{"formula": "neutral hydrolysis in water of the Si–C linkage in SiF3–CH2Cl (cluster model of a low-k film as made or after plasma exposure)", "case": "microsolvated by 3 additional waters, in pure water, associative channel", "xc": "DLPNO-CCSD(T)/CBS//B3LYP-D4 plus ωB97M-V/SMD solvation", "remark": "this method missed its lab check", "Gibbs energy change from the separated reactants to the first intermediate (adduct) at 25 °C [kJ/mol]": 20.1, "ΔG(separated reactants → adduct Int2) at 25 °C [kJ/mol]": 26.9, "TS3 Gibbs energy relative to the separated reactants at 25 °C (Si-C breaks, H transfers) [kJ/mol]": 148.8, "ΔG(separated reactants → product complex) at 25 °C [kJ/mol]": -85.4}
{"formula": "the aqueous cleavage of the Si-Si bond of SiF3-Si(SiH3)(GeH3)2 (a cluster model of SiGe) by F⁻", "case": "3 further explicit waters, etchant at 1 mol/L, associative path", "xc": "ωB97M-V/C-PCM//B3LYP-D4", "remark": "this method missed its lab check", "Gibbs energy change from the separated reactants to the first intermediate (adduct) at 25 °C [kJ/mol]": -28.5, "Gibbs free energy change ΔG on going from the separated reactants to the second TS (Si–O bond formation) at 25 °C [kJ/mol]": -16.0, "ΔG(separated reactants → adduct Int2) at 25 °C [kJ/mol]": -18.6, "Gibbs energy of the third transition state relative to the separated reactants (Si-Si breaks and H transfer, 25 °C) [kJ/mol]": 11.8, "relative Gibbs energy of IM3 at 25 °C (bond broken, new group bound to the center, separated reactants = 0) [kJ/mol]": -2.5, "ΔG(separated reactants → product complex) at 25 °C [kJ/mol]": -121.0}
{"formula": "aqueous cleavage of the Si-O bond of Si(OSi(OH)3)2F-OSi(OH)3 (a cluster model of SiO2) by OH⁻", "case": "explicit solvation by 3 further H2O, 1 mol dm⁻³ etchant, by an associative mechanism", "xc": "r2SCAN-D4/SMD//B3LYP-D4", "remark": "this method missed its lab check", "Gibbs energy change from the separated reactants to the first intermediate (adduct) at 25 °C [kJ/mol]": -2.0, "ΔG(separated reactants → adduct Int2) at 25 °C [kJ/mol]": -39.5, "ΔG(TS3, Si–O cleavage) vs. separated reactants at 25 °C [kJ/mol]": -15.7}
{"formula": "reaction in which H3PO4 in water splits the Si–N bond of Si(OH)-NH at one vertex of a Si4(NH)6 cage mimicking silicon nitride (all other vertices bearing H)", "case": "explicit solvation by 3 further H2O, 1 mol dm⁻³ etchant, by an associative mechanism", "xc": "ωB97M-V/SMD//B3LYP-D4", "remark": "this method missed its lab check", "Gibbs energy change from the separated reactants to the first intermediate (adduct) at 25 °C [kJ/mol]": -25.7, "ΔG(separated reactants → adduct Int2) at 25 °C [kJ/mol]": -29.9, "ΔG‡(TS2, H transfer) measured from the separated reactants at 25 °C [kJ/mol]": -27.4, "Gibbs free energy of the third intermediate (adduct) relative to the separated reactants at 25 °C [kJ/mol]": -34.6}
{"formula": "breaking of the Si-O bond by H2O attack on Si(CH3)2F-OSiH3 (a molecular model of low-k organosilicate) in aqueous media", "case": "microsolvated by 3 additional waters, in pure water, associative channel", "xc": "LC-ωPBE-D3(BJ)/SMD//B3LYP-D4", "remark": "this method missed its lab check", "Gibbs energy change from the separated reactants to the first intermediate (adduct) at 25 °C [kJ/mol]": 90.4, "ΔG(separated reactants → adduct Int2) at 25 °C [kJ/mol]": 93.9}
{"formula": "aqueous Zr–N bond cleavage by H2O2 (O–O bond intact) in the ZrF3-NHZr(OH)3 cluster model of an oxidized zirconium nitride surface", "case": "3 extra explicit H2O, [etchant] = 1 M, incoming ligand coordinates to the metal first", "xc": "ωB97M-V/C-PCM//B3LYP-D4", "remark": "this method missed its lab check; includes the metal's uptake of water; the metal may hold too few waters; forms with a further bridge, which can be much lower, were left out", "free energy of intermediate 1 (bond not yet cleaved, new ligand other than water bound to the metal) at 25 °C with respect to the separated reactants [kJ/mol]": -206.7, "second-intermediate free energy referenced to the free reactants (bond not yet broken, entering group other than water bonded to the metal, 25 °C) [kJ/mol]": -238.4, "G(TS3, Zr-N breaking + H transfer) − G(separated reactants) at 25 °C [kJ/mol]": -162.9}
{"formula": "the aqueous cleavage of the Si-O bond of Si(OH)2-O in the ring Si(OH)2O(Si(OH)2O) (a cluster model of strained SiO2) by H3PO4", "case": "3 further explicit waters, etchant at 1 mol/L, associative path", "xc": "LC-ωPBE-D3(BJ)/SMD//B3LYP-D4", "remark": "this method missed its lab check", "Gibbs energy change from the separated reactants to the first intermediate (adduct) at 25 °C [kJ/mol]": -4.4, "ΔG(separated reactants → product complex) at 25 °C [kJ/mol]": -77.9}
{"formula": "oxidative attack of H2O2 on the Ge–Si bond of the Ge(SiH3)(OH)2–SiH3 cluster model of SiGe in water", "case": "explicit solvation by 6 extra waters, 1 molar etchant, oxidation in more than one elementary step", "xc": "PBE0-D3(BJ)/SMD//B3LYP-D4", "remark": "this method missed its lab check", "free energy of INT1 (bond still intact) relative to isolated reactants at 25 °C [kJ/mol]": 74.9, "relative free energy of the second intermediate (reference: separated reactants), bond not yet broken, 25 °C [kJ/mol]": 47.3, "ΔG_IM3 relative to the separated reactants, broken bond left unreplaced, 25 °C [kJ/mol]": 39.9, "Gibbs energy of the fourth transition state relative to the separated reactants (Ge-O forms, O-O breaks and 2 H transfers, 25 °C) [kJ/mol]": 73.3}